Neutral interstitial H in BiCd2YO6 (R3) (30-atom cell, from the pure elements) was studied in HSE (remark: doubtful: it includes the strain energy of another functional's geometry), where its defect formation energy equals -0.30 eV.

Cr3Ti3Si2 (R32) was studied in GGA-PBEsol, where its volume equals 12.9 Å³ per atom.

Within HSE, neutral Ba on the Ca site in CaBaSb (P4/nmm) (24-atom cell) is found to have a density of states within about 0.4 eV of the Fermi level of 1.033 states/eV per atom.

Within MACE-MPA-0 (machine-learned potential), Al6Zn6YGd2 (Fmmm) is found to have a bulk modulus of 83 GPa.

Within vdW-DF3-opt2, Sb on the Mo site in ordered W0.5Mo0.5STe (P21/m) (1 in 4) is found to have a density of states within about 0.4 eV of the Fermi level of 0.396 states/eV per atom.

Within r²SCAN, ordered Mg0.25Hg0.25Zn0.5Te0.5Se0.5 (P1) is found to have a transverse speed of sound in a polycrystal of 1.872 km/s and an elastic Debye temperature of 205.2 K.

Lu substituting for Rh in A15 Cr3Rh (Pm-3n) (12.5% Lu) was studied in EV93, where its density of states within about 0.4 eV of the Fermi level equals 1.262 states/eV per atom, its spin polarisation near the Fermi level equals 4.93 % and its largest spin moment on one atom equals 0.604 μB.

Within GGA-PBEsol, NbTiSi (P-62m) is found to have a lowest optical phonon at the zone centre (negative if imaginary) of 148.6 cm⁻¹.

Within r²SCAN, a (10-10)-oriented Pt5Fe surface (P-62m) (4.1 Å film) is found to have a net moment of 1.08 μB per atom.

Within vdW-DF2, the (10-10) surface of W5Mo3 (R32) (10.2 Å film) is found to have a density of states within about 0.2 eV of the Fermi level of 0.909 states/eV per atom.

Within GGA-PBEsol, NbHfC (Cm) is found to have a density of states within about 0.4 eV of the Fermi level of 0.677 states/eV per atom and a highest zone-centre vibration of the computed cell of 644.1 cm⁻¹.

Within B3PW91, Bi on the S site (5-fold site) in AgLaBaS3 (Cmcm) (1 in 18) is found to have a net spin moment of the cell of 1 μB and a largest spin moment on one atom of 0.337 μB.

Within HSE, a (11-20) thin film of Mo2TaC (about 8 Å thick (on the ordered crystal's own axes), with W for the outermost Mo) is found to have a work function of 4.05 eV.

A (111) thin film of Pt6Cr2B (about 14 Å thick (on the ordered crystal's own axes)) was studied in HSE, where its net moment equals 0.81 μB per atom.

Within r²SCAN, SnGe2Si5 (P-42m) is found to have a lattice constant a of 5.638 Å, a lattice constant c of 5.631 Å, a density of 3.752 g/cm³, a mean distance to the nearest neighbour of 2.413 Å and a mean distance from Ge to its 4 nearest neighbours of 2.423 Å.

Within WC, Au3KCs2C6 (C2/m) (remark: doubtful: it includes the strain energy of another functional's geometry) is found to have an energy of formation of 0.35 eV per atom.

Within PET-OMat-S (machine-learned potential), Pd on the Cd site in stannite-type CdCu2SiTe4 (1 in 4) is found to have a substitution energy of 0.59 eV.

a (100)-oriented Ti2Te3 surface (C2/m) (18.0 Å film) was studied in LDA (VWN) (remark: doubtful: it includes the strain energy of another functional's geometry), where its surface energy equals 0.32 J/m².

Rh on the Cu site in stannite SnZnCu2Se4 (25% Rh) was studied in GGA-PBEsol (remark: doubtful), where its net spin moment of the cell equals 0.153 μB and its largest spin moment on one atom equals 0.072 μB.

The (010) surface of HfNb11 (Cmmm) (20.9 Å film) was studied in HSE12s, where its density of states within about 0.2 eV of the Fermi level equals 1.169 states/eV per atom.

Within r²SCAN, the (110) surface of MgHf2Zr (P4mm) (4.4 Å film) is found to have a mean distance to the nearest neighbour of 2.948 Å, a distance between the film's outermost nuclei of 2.046 Å and a shortest distance between two atoms of 2.928 Å.

Within DFT-LDA, a (100)-oriented Ni2Pt surface (C2/m) (15.4 Å film) is found to have a net moment of 0.58 μB per atom.

NaIn2GaI4 (P2/m) was studied in DD-RSH-CAM, where its calculated widest gap near the Fermi level equals 1.810 eV and its calculated gap between filled and empty levels equals 1.810 eV.

a (110)-oriented AlNi2Mg surface (P4/mmm) (8.1 Å film) was studied in mBEEF, where its density of states within about 0.2 eV of the Fermi level equals 0.584 states/eV per atom.

Within optB86b-vdW, a sheet of Hf2Zr3S7Se3 is found to have an electron affinity of 5.26 eV.

Zn3LaSi (I4mm) was studied in GGA-PBEsol (remark: without LO-TO splitting), where its top optical phonon equals 313 cm⁻¹.

Within HSE, the (001) surface of Sc2ZnN (Cmcm) (13.3 Å film) is found to have a density of states within about 0.2 eV of the Fermi level of 0.475 states/eV per atom.

Within r2SCAN+SOC, a (100)-oriented CuLaS2 surface (Pnma) (14.3 Å film) is found to have an electron affinity of 3.14 eV.

A (010) thin film of Cu2Mg2Ca (about 9 Å thick (on the ordered crystal's own axes), with In for the outermost Mg) was studied in GGA-PBEsol, where its mean distance to the nearest neighbour equals 2.680 Å, its height between the outermost atoms equals 6.707 Å and its distance from a replaced site to the nearest atom of the rest of the film equals 2.696 Å.

Within r²SCAN, Zn substituting for Pt in Pt2Si (I4/mmm) (1 in 16) is found to have a density of states within about 0.4 eV of the Fermi level of 0.301 states/eV per atom.

Cu on the Zn site (site 1 of 2) in ordered ZnSn0.5Si0.5As2 (I-4) (1 in 8) was studied in r²SCAN, where its lattice constant a equals 5.702 Å, its lattice constant c equals 11.40 Å, its mean distance from the doped site to its 4 nearest neighbours equals 2.370 Å and its change in volume per atom equals -0.771 %.

Within SCAN+rVV10, a (100)-oriented BiAuCaSe3 surface (P21/m) (15.1 Å film) is found to have an ionization potential of 4.94 eV.